Calculated properties

According to LDA on r2SCAN+rVV10 geometries, a T-phase (P42/nmc) Hf0.5Zr0.5O2 (110) film with 6 layers of metal ions and vacuum on both sides (indexed on a 3.6 × 3.6 × 5.2 Å cell, Hf and Zr in alternate planes, at +1.5% biaxial strain, bare, held to its symmetry) (remark: not checked against measurements) has an energy of the equally strained crystal that it was cut from relative to the bulk monoclinic (P21/c) phase without strain of 133.1 meV per cation.

According to r2SCAN, a Ga atom (bonded to 5 O; 2.31 Å from the defect) at an O vacancy holding two H (charge 0; as two H on metals; the missing O was bonded to 3 In and 1 Zn; nearest metals Zn at 1.9 Å, In at 2.2 Å, In at 2.2 Å, In at 2.3 Å and Ga at 3.1 Å) in amorphous InGaZnO4 (cooled at 3 K/ps) (remark: not checked against measurements; a learned potential made the glass; with the core hole its sign may differ) has an initial-state Ga 1s binding-energy shift (relative to its element's mean in the defect-free film) of 0.07 eV and an initial-state Ga 1s binding-energy shift (relative to the same atom without the defect) of 0.06 eV.

At the HSE06-D3//r2SCAN+rVV10 level, H2S adsorbed on GaAs(110) with one OH on each top Ga and one H on each top As (coverage 0.74 per nm², reacted: split into SH (on Ga) and H (on O), 1 S-H bond opened) (remark: not checked against measurements; the surface is metastable, as it has a lower form; other products may be lower) shows a reactive adsorption energy from the gas (negative if exothermic) of -0.64 eV.

According to HSE06 ΔSCF on r2SCAN+rVV10 geometries, an Al atom (bonded to 2 C and Cl, and to F of the surface) of intact adsorbed AlMe2Cl on α-cristobalite-type SiO2(101) with a surface fluorine concentration of 4.9 × 10¹⁸ atoms m⁻² (adsorbate coverage of 0.61 per nm²) (remark: its lab check passed, but had no case like this; its calibration, in a metal, may not carry over) has a core-level Al 2p3/2 binding energy (from the vacuum level of the adsorbate-free surface, calibrated to one measured line) of 79.65 eV.

According to RPBE//rev-vdW-DF2, the reaction AlH2* → AlH* + H* on Cu(111) (remark: this method puts whole depositions too far uphill) has a reaction energy (each species adsorbed separately) of -0.18 eV.

According to LDA on r2SCAN+rVV10 geometries, a free-standing (001) film of 6 cation layers cut from anatase (I41/amd) TiO2 (2×2 cell, with 1 × (O replaced by 2 Cl) on each face per 57 Å² cell) (remark: not checked against measurements) has a surface energy (mean of both faces, relative to the crystal and free HCl and H2O at 0 K) of 0.79 J/m², an energy change from the bare film (per O replaced by 2 Cl, taking up HCl and giving off H2O, negative if favorable) of -1.906 eV and a magnitude of the difference between its faces' vacuum levels of 0.00 eV.

At the r2SCAN+rVV10 level, AlN(10-10), starting from the clean surface, with 2.2 N per nm² each exchanged for 3 F (0.93 nm² surface cell) (remark: from a provisional projection) shows a mean F-Al ICOHP (added F bonded to 1 Al) of -7.80 eV and a mean F-Al bond order ICOBI (added F bonded to 1 Al) of 0.65.

According to PBE0-D3(BJ)/SMD//B3LYP-D4, aqueous-phase scission of the silicon–oxygen bond in Si(OH)2F-OSi(OH)3 (a molecular model for SiO2) by NH3 (1 M etchant, 3 more waters treated explicitly, associative channel, distinct from the lowest-lying path found) (remark: this method missed its lab check) has a Gibbs energy barrier at 25 °C (largest rise from the reactants or any minimum reached first) of 101.7 kJ/mol.